Zr2TiSnO8 (space group I-4m2) was studied in r²SCAN (remark: doubtful: it includes the strain energy of another functional's geometry), where its ΔH_f equals -3.02 eV/atom.
NbSe2 (space group P63/mmc) was studied in PET-OMat-S (machine-learned potential) (remark: doubtful: it includes the strain energy of another functional's geometry), where its ΔH_f equals -0.81 eV/atom.
In experiments on ZrO2 (monoclinic, P21/c), the formation enthalpy is -258.5 kcal/mol (298 K). Within LDA, orthorhombic-I ZrO2 (space group Pbca) (remark: doubtful: it includes the strain energy of another functional's geometry) is found to have a ΔH_f of -3.85 eV/atom.
Sc3CoC4 (space group Immm) was studied in LDA, where its ΔH_f equals -0.57 eV/atom.
Within r²SCAN+rVV10, ordered Cd0.5Zn0.5Se0.25Te0.75 (space group Pmm2) (remark: doubtful: it includes the strain energy of another functional's geometry) is found to have a ΔH_f of -0.55 eV/atom.
CdHgPCl (space group R3m) was studied in PET-MAD-S 1.6+D3(BJ) (machine-learned potential), where its ΔH_f equals -0.38 eV/atom.
Ca4SiGe7 (space group R3m) was studied in r²SCAN, where its ΔH_f equals -0.54 eV/atom.
A two-dimensional structure of SnPtS4 (space group P2/m) (1 layer thick) was studied in PBE (remark: doubtful: it includes the strain energy of another functional's geometry), where its ΔH_f equals -0.40 eV/atom.
Within PBE, a two-dimensional structure of ordered GeTe0.75S0.25 is found to have a ΔH_f of -0.07 eV/atom.
Within MACE-MPA-0+D3(BJ) (machine-learned potential), ordered Sc0.5Al0.5N (space group C2/m) is found to have a ΔH_f of -1.65 eV/atom.
Within PBEsol, ordered Ga0.75Al0.25As0.25P0.5Sb0.25 (space group Pmm2) is found to have a ΔH_f of -0.30 eV/atom.
As measured, Al4C3 (R-3m) has a formation enthalpy of -209 kJ/mol (298 K). rhombohedral tetraaluminium tricarbide (space group R-3m) was studied in r²SCAN+D4 (remark: doubtful: it includes the strain energy of another functional's geometry), where its ΔH_f equals -0.28 eV/atom.